First-principles data

According to r²SCAN+rVV10, Pd20Te7 (space group R-3) has a crystallographic density Dx of 10.98 g/cm^3, an energy above the convex hull of competing phases of -8 meV atom⁻¹, a cohesive energy Ec of 4.24 eV per atom and a total DOS at the Fermi energy of 0.47 per eV per atom.

At the r²SCAN+rVV10 level, UH2I2 (space group P-3m1, #164) shows a crystallographic density Dx of 7.79 g/cm^3, an energy above the convex hull of competing phases of 22 meV atom⁻¹ and a cohesive energy Ec of 3.53 eV per atom.

According to r²SCAN+U, MnCeRb2O4 (space group P2/m, #10) has a crystallographic density Dx of 5.38 g/cm^3 and an energy above the convex hull of competing phases of 57 meV atom⁻¹.

According to r²SCAN, CaMgSi (calcium magnesium silicide) (space group Pnma, #62) has a crystallographic density Dx of 2.25 g/cm^3, an energy above the convex hull of competing phases of -80 meV atom⁻¹ and a cohesive energy Ec of 3.33 eV per atom.